DFT results

- MgLaNi$_2$Ga$_2$ [C2/m]: r²SCAN density of states within about 0.4 eV of the Fermi energy 0.578 states/eV per atom
- VFe$_2$ScN [P4/mmm]: TM density of states within about 0.4 eV of the Fermi energy 0.932 states/eV per atom, DOS spin polarization near E$_F$ 3.14 %, largest local spin magnetic moment μ$_{spin}$ 1.653 μ_B
- Ga2AlN2As [P3m1]: r2SCAN+SOC density of states within about 0.4 eV of the Fermi energy 0.096 states/eV per atom
- W8NbMo [P-1]: HSEsol+SOC density of states within about 0.4 eV of the Fermi energy 0.314 states/eV per atom